PBEsol predicts that Sr2SnTiO6 [P4/mmm] (remark: doubtful: it includes the strain energy of another functional's geometry) has a formation energy of -2.7 eV/atom. PBEsol predicts that LaMnSi [P4/nmm] (spins alternating (100) planes) has a volume of 20 Å³/atom. PBEsol predicts that Sn3SiGe2 [Imm2] (+2% biaxial strain in the (001) plane) has a volume of 28 Å³/atom. r2SCAN predicts that barium monoferrite (BaFe2S4) ((001) plane strained biaxially by +2.4%, remaining dimensions unchanged) has a hole mass (harmonic mean over directions) of 2.243 m_e, a largest spin moment on one atom of 3.274 μB and a mean in-plane stress, positive in tension of 1.657 GPa.